First-principles data

[DFT (PBEsol)] LaY₂O₄ [Cmcm], at the lattice parameters of LaSc₂O₄: DOS near E_F (about ±0.4 eV) = 0.205 states/eV per atom, polycrystalline shear modulus in the Voigt-Reuss-Hill approximation = 85.36 GPa, E_VRH = 232.3 GPa, Voigt-Reuss-Hill Poisson ratio ν_VRH = 0.361, polycrystalline longitudinal sound velocity = 7.352 km/s, S-wave velocity of the polycrystalline material = 3.430 km/s
[v2-sregTM] ordered RhAl₁.₅In₁.₅ [Pmc2₁], at 2 GPa: DOS near E_F (about ±0.4 eV) = 0.355 states/eV per atom
[mBEEF] AgBi2F8 [C2/m], at 15 GPa: DOS near E_F (about ±0.4 eV) = 0.449 states/eV per atom
[rev-vdW-DF2] Pt₂Re₂Se₅Te₃ [P3m1]: DOS near E_F (about ±0.4 eV) = 0.662 states/eV per atom, spin polarization near the Fermi level = 3.71 %
[r2SCAN meta-GGA] MoPdS4 [P21/c]: DOS near E_F (about ±0.4 eV) = 0.548 states/eV per atom, polycrystalline shear modulus in the Voigt-Reuss-Hill approximation = 61.77 GPa, E_VRH = 158.0 GPa, Voigt-Reuss-Hill Poisson ratio ν_VRH = 0.279, polycrystalline longitudinal sound velocity = 6.073 km/s, S-wave velocity of the polycrystalline material = 3.362 km/s
[DFT (PBEsol)] Pd8Ni3Pt [P1], +1.6% uniaxial strain along [100]: DOS near E_F (about ±0.4 eV) = 1.589 states/eV per atom, spin polarization near the Fermi level = -41.65 %, highest spin moment of any atom = 0.934 μB, ΔE vs. the undeformed cell = 1.171 meV atom⁻¹, uniaxial stress (tension positive) = 1.667 GPa
[DFT (PBEsol)] Zr₄RuGa [P4/mcc]: DOS near E_F (about ±0.4 eV) = 1.177 states/eV per atom
[HSE06 hybrid DFT] MoPdSe₄ [P2₁/c]: DOS near E_F (about ±0.4 eV) = 0.434 states/eV per atom
[DFT (PBEsol)] Co₆GaAl₅ [Cmmm], (001) in-plane biaxial strain of -0.5%: DOS near E_F (about ±0.4 eV) = 0.511 states/eV per atom, ΔE vs. the undeformed cell = 0.549 meV atom⁻¹, average in-plane stress (tensile positive) = -1.508 GPa
[TM] CuPdAu₇ [P3̄1c]: DOS near E_F (about ±0.4 eV) = 0.334 states/eV per atom
[r2SCAN meta-GGA] cubic ScB₁₂, at 4.5 GPa: DOS near E_F (about ±0.4 eV) = 0.076 states/eV per atom
[r2SCAN meta-GGA] VCoGe [Pnma], -2.4% biaxial strain in the (001) plane, other dimensions held (remark: doubtful: the average over energy may be far from the value at the Fermi level itself, and can even change the other way): DOS near E_F (about ±0.4 eV) = 0.721 states/eV per atom
[r2SCAN+D3(BJ)] C₄N₅Se₃ [P1̄], biaxially strained by +2% in the (001) plane, cell otherwise fixed (remark: doubtful: the average over energy may be far from the value at the Fermi level itself, and can even change the other way): DOS near E_F (about ±0.4 eV) = 0.195 states/eV per atom
[SCAN+rVV10] Ca₇In₃O₂ [Cmmm], at 0.5 GPa: DOS near E_F (about ±0.4 eV) = 0.307 states/eV per atom
[DFT (PBEsol)] MnP-type RuP: DOS near E_F (about ±0.4 eV) = 0.460 states/eV per atom
[r2SCAN meta-GGA] La2Pd3PtAgGa3 [Cm], -3% biaxial strain in the (001) plane (remark: doubtful: it relaxed to a cell whose proportions differ from the given one's by over 8%): DOS near E_F (about ±0.4 eV) = 0.538 states/eV per atom, ΔE vs. the undeformed cell = 4.471 meV atom⁻¹, average in-plane stress (tensile positive) = -0.599 GPa
[MS2] Ni₂Au₃CuSn₆ [P3̄1m], (0001) in-plane biaxial strain of +1% (remark: doubtful: the average over energy may be far from the value at the Fermi level itself, and can even change the other way): DOS near E_F (about ±0.4 eV) = 0.412 states/eV per atom
[r2SCAN+rVV10] Ni₁₂AlP₃ [P4/mmm], (100) in-plane biaxial strain of +0.8%: DOS near E_F (about ±0.4 eV) = 0.744 states/eV per atom
[r2SCAN meta-GGA] ThSi2-type YSi2 [I41/amd]: DOS near E_F (about ±0.4 eV) = 0.397 states/eV per atom
[N12] Au₂GaSe₃ [Cc], at the lattice parameters of Au₂GaTe₃: DOS near E_F (about ±0.4 eV) = 0.531 states/eV per atom
[BEEF-vdW] ScCoBC [Pmc21]: DOS near E_F (about ±0.4 eV) = 0.607 states/eV per atom
[DFT (PBEsol)] Mn₃Fe₂Co₃ [Pmm2] (remark: doubtful): DOS near E_F (about ±0.4 eV) = 1.206 states/eV per atom, highest spin moment of any atom = 1.678 μB
[HSE06 hybrid DFT] TaPt₃ [Pmmn]: DOS near E_F (about ±0.4 eV) = 0.389 states/eV per atom, polycrystalline shear modulus in the Voigt-Reuss-Hill approximation = 98.03 GPa, E_VRH = 264.2 GPa, Voigt-Reuss-Hill Poisson ratio ν_VRH = 0.348, polycrystalline longitudinal sound velocity = 4.519 km/s, S-wave velocity of the polycrystalline material = 2.184 km/s
[DFT-LDA] Ti4CoNiAl5 [Pm], -3% biaxial strain in the (010) plane: DOS near E_F (about ±0.4 eV) = 0.606 states/eV per atom
[r2SCAN meta-GGA] Nb₆MoPd [Fmmm]: DOS near E_F (about ±0.4 eV) = 0.817 states/eV per atom
[AM05] Ge₃Sn₄ [R3c]: DOS near E_F (about ±0.4 eV) = 0.426 states/eV per atom
[DFT-LDA] CrPd4Au3 [I4/mmm], spins ferromagnetic: DOS near E_F (about ±0.4 eV) = 0.804 states/eV per atom, spin polarization near the Fermi level = 46.16 %, highest spin moment of any atom = 2.972 μB
[r2SCAN meta-GGA] In₅GaN₃As₃ [Cm]: DOS near E_F (about ±0.4 eV) = 0.127 states/eV per atom
[r2SCAN meta-GGA] VZr₅C₆ [C2/m], at the lattice parameters of HfZr₅C₆: DOS near E_F (about ±0.4 eV) = 0.279 states/eV per atom
[r2SCAN meta-GGA] In₃Ga₃NSb₅ [Pmm2]: DOS near E_F (about ±0.4 eV) = 0.415 states/eV per atom
[HSE06 hybrid DFT] SnIn₄Te₇ [P3̄m1]: DOS near E_F (about ±0.4 eV) = 0.197 states/eV per atom
[r2SCAN meta-GGA] Cr₃WB₄ [Pc]: DOS near E_F (about ±0.4 eV) = 0.535 states/eV per atom